Crystal	Case	Method	Remark	Result
OH-terminated α-cristobalite SiO2(101) with 4.9 OH nm⁻² as single silanols	reaction O-Sn(NMe2)3* + H2S → O-Sn(NMe2)2(SH)* + HNMe2 (co-reactant's ligand exchange; following O-H* + Sn(NMe2)4 → O-Sn(NMe2)3* + HNMe2; the grafted Sn is bonded to one O of the surface), calculated in a cell of 1.63 square nanometers	transition-state theory on HSE06-D3(BJ)//r2SCAN+rVV10 with a CCSD(T) cluster correction	r2SCAN+rVV10 missed its lab check on barriers; this method's largest rise lies between other states	log10(k/s⁻¹) for barrier crossing from an intermediate at 100 °C 9.5; log10(k/s⁻¹) for barrier crossing from an intermediate at 200 °C 10.1; log10(k/s⁻¹) for barrier crossing from an intermediate at 300 °C 10.5; log10(k/s⁻¹) for barrier crossing from an intermediate at 400 °C 10.8
β-Si3N4(0001) with 6.0 × 10¹⁴ NH2/cm² and 6.0 × 10¹⁴ NH/cm²	etch step (*N)2(*NH)SiH + HF(g) + H2O(g) → (*N)2(*NH)SiF + H2(g) + H2O(g) (HF replacing H, with H2O as the proton's relay), computational cell spanning 1.50 nm² in the surface plane	transition-state theory on rev-vdW-DF2//r2SCAN+rVV10	r2SCAN+rVV10 missed its lab check on barriers; a higher saddle may lie on the way	common logarithm of the rate coefficient in s⁻¹ for crossing the barrier from the adsorbed state at 25 °C -19.4; common logarithm of the rate coefficient in s⁻¹ for crossing the barrier from the adsorbed state at 250 °C -5.6; common logarithm of the rate coefficient in s⁻¹ for crossing the barrier from the adsorbed state at 600 °C 1.8